{"formula": "Mg₂In₆Ga", "sg": "C2/m, no. 12", "xc": "r²SCAN", "plasma frequency ωp [eV]": 7.29, "Fermi-surface rms average of vF [×10⁵ m/s]": 11.3, "bulk resistivity × electron mean free path [×10⁻¹⁶ Ω m²]": 11.1, "lowest plasma frequency ωp [eV]": 6.92, "ħω_p (max) [eV]": 7.59, "resistivity scaling figure of merit ρλ for the best axis [×10⁻¹⁶ Ω m²]": 10.7}
{"formula": "Ca₂YIn", "sg": "P4mm, no. 99", "xc": "r²SCAN", "plasma frequency ωp [eV]": 2.36, "Fermi-surface rms average of vF [×10⁵ m/s]": 3.12, "bulk resistivity × electron mean free path [×10⁻¹⁶ Ω m²]": 31.3, "lowest plasma frequency ωp [eV]": 2.24, "ħω_p (max) [eV]": 2.42, "resistivity scaling figure of merit ρλ for the best axis [×10⁻¹⁶ Ω m²]": 30.9}
{"formula": "Ca₂In₁₇", "sg": "R3̄m, no. 166", "xc": "r²SCAN", "plasma frequency ωp [eV]": 4.53, "Fermi-surface rms average of vF [×10⁵ m/s]": 7.49, "bulk resistivity × electron mean free path [×10⁻¹⁶ Ω m²]": 19.0, "lowest plasma frequency ωp [eV]": 4.44, "ħω_p (max) [eV]": 4.71, "resistivity scaling figure of merit ρλ for the best axis [×10⁻¹⁶ Ω m²]": 17.9}
{"formula": "V₅Ga₂C₃", "sg": "R3̄m, no. 166", "xc": "r²SCAN", "plasma frequency ωp [eV]": 3.50, "Fermi-surface rms average of vF [×10⁵ m/s]": 3.24, "bulk resistivity × electron mean free path [×10⁻¹⁶ Ω m²]": 14.7, "lowest plasma frequency ωp [eV]": 1.40, "ħω_p (max) [eV]": 4.17, "resistivity scaling figure of merit ρλ for the best axis [×10⁻¹⁶ Ω m²]": 10.6}
{"formula": "Y₅CSe₄", "sg": "I4/m, no. 87", "xc": "r²SCAN", "plasma frequency ωp [eV]": 4.34, "Fermi-surface rms average of vF [×10⁵ m/s]": 6.16, "bulk resistivity × electron mean free path [×10⁻¹⁶ Ω m²]": 16.7, "lowest plasma frequency ωp [eV]": 4.05, "ħω_p (max) [eV]": 4.85, "resistivity scaling figure of merit ρλ for the best axis [×10⁻¹⁶ Ω m²]": 14.7}
{"formula": "C₁₆H₆CuN₈", "sg": "P1̄, no. 2", "xc": "r2SCAN+rVV10", "plasma frequency ωp [eV]": 0.51, "Fermi-surface rms average of vF [×10⁵ m/s]": 1.21, "bulk resistivity × electron mean free path [×10⁻¹⁶ Ω m²]": 254, "lowest plasma frequency ωp [eV]": 0.04, "ħω_p (max) [eV]": 0.67, "resistivity scaling figure of merit ρλ for the best axis [×10⁻¹⁶ Ω m²]": 148}
{"formula": "Y₂FeIrO₇", "sg": "Imma, no. 74", "xc": "r2SCAN+U", "plasma frequency ωp [eV]": 0.44, "Fermi-surface rms average of vF [×10⁵ m/s]": 1.24, "bulk resistivity × electron mean free path [×10⁻¹⁶ Ω m²]": 372, "lowest plasma frequency ωp [eV]": 0.27, "ħω_p (max) [eV]": 0.63, "resistivity scaling figure of merit ρλ for the best axis [×10⁻¹⁶ Ω m²]": 224}
{"formula": "TaSeS", "sg": "R3m, no. 160", "xc": "r2SCAN+rVV10", "plasma frequency ωp [eV]": 2.18, "Fermi-surface rms average of vF [×10⁵ m/s]": 2.70, "bulk resistivity × electron mean free path [×10⁻¹⁶ Ω m²]": 30.4, "lowest plasma frequency ωp [eV]": 0.46, "ħω_p (max) [eV]": 2.65, "resistivity scaling figure of merit ρλ for the best axis [×10⁻¹⁶ Ω m²]": 20.6}
{"formula": "MgRh2PdC", "sg": "P4/mmm", "xc": "r²SCAN", "plasma frequency ωp [eV]": 2.27, "Fermi-surface rms average of vF [×10⁵ m/s]": 4.13, "bulk resistivity × electron mean free path [×10⁻¹⁶ Ω m²]": 46.7, "lowest plasma frequency ωp [eV]": 2.10, "ħω_p (max) [eV]": 2.57, "resistivity scaling figure of merit ρλ for the best axis [×10⁻¹⁶ Ω m²]": 45.6}
{"formula": "CaNi4In", "sg": "F-43m", "xc": "r²SCAN", "plasma frequency ωp [eV]": 3.44, "Fermi-surface rms average of vF [×10⁵ m/s]": 3.26, "bulk resistivity × electron mean free path [×10⁻¹⁶ Ω m²]": 14.6, "degree of spin polarization of the current [%]": -21}
{"formula": "BaCu2Ge2", "sg": "I4/mmm", "xc": "r²SCAN", "plasma frequency ωp [eV]": 5.20, "Fermi-surface rms average of vF [×10⁵ m/s]": 7.44, "bulk resistivity × electron mean free path [×10⁻¹⁶ Ω m²]": 14.1, "lowest plasma frequency ωp [eV]": 4.98, "ħω_p (max) [eV]": 5.60, "resistivity scaling figure of merit ρλ for the best axis [×10⁻¹⁶ Ω m²]": 13.8}
{"formula": "Zr₂RuSi₂", "sg": "C2/m, no. 12", "xc": "r²SCAN", "plasma frequency ωp [eV]": 2.54, "Fermi-surface rms average of vF [×10⁵ m/s]": 3.26, "bulk resistivity × electron mean free path [×10⁻¹⁶ Ω m²]": 26.2, "lowest plasma frequency ωp [eV]": 2.21, "ħω_p (max) [eV]": 2.84, "resistivity scaling figure of merit ρλ for the best axis [×10⁻¹⁶ Ω m²]": 22.4}